DFT results

When Ba2OBr2 (Ibam) is calculated with r²SCAN+rVV10 shifted to the HSE06 gap, the n (E ∥ a, λ = 589 nm) is 1.83, the b-axis refractive index at 589 nm is 1.86 and the index of refraction along c at a wavelength of 589 nm is 1.85.